ReO3-type tungstia was studied in DFT-PBE (remark: doubtful: it includes the strain energy of another functional's geometry), where its relative total energy (P4/ncc phase taken as zero) equals 25.42 meV/atom.
tungsten triselenide (P4/nmm, #129) was studied in DFT-PBEsol, where its relative total energy (P4/ncc phase taken as zero) equals 283.1 meV/atom.